low-density a-InGaZnO₄ (ρ = 4.75 g/cm³), O atom (bonded to 1 In, 1 Ga and 1 Zn; 2.51 Å from the defect) at interstitial H (charge +1; as a hydroxyl; nearest metals Ga at 2.6 Å, In at 2.8 Å, Ga at 2.9 Å, Zn at 3.0 Å and Zn at 3.4 Å) by HSE06 on r²SCAN geometries (remark: such values missed their lab check; a learned potential made the glass) → ¹⁷O quadrupolar coupling constant C_Q 3.93 MHz